- hexagonal Be1 Na6 O4 (P63mc): r2SCAN+rVV10 density 2.78 g/cm³, ΔE vs. competing phases 18 meV atom⁻¹, cohesive energy 3.70 eV atom⁻¹